Calculated properties

Interstitial W in alpha-Al2O3 (space group R-3c) (in its lowest form at each charge) was studied in r2SCAN (remark: not checked against measurements), where its V_rel (q = +2, E_F = VBM) equals 21.8 Å³ and its relaxation volume of the defect with charge +2, electron chemical potential at the CBM equals 37.7 Å³.